Calculated properties

With DFT (r2SCAN), we obtain for Ru₂PdNiSiGe₃ in #1 (P1-type order, 17% pairs of dissimilar atoms) (remark: doubtful: a label or description may not fit the structure that was computed) an energy relative to the Cm order of -5.845 meV/atom.
Calculations on AgGaSeSO₈ in #12 (C2/m-type order, 100% pairs of dissimilar atoms) with AM05 (remark: doubtful: it includes the strain energy of another functional's geometry) yield an energy relative to the Cm order of -2.292 meV/atom.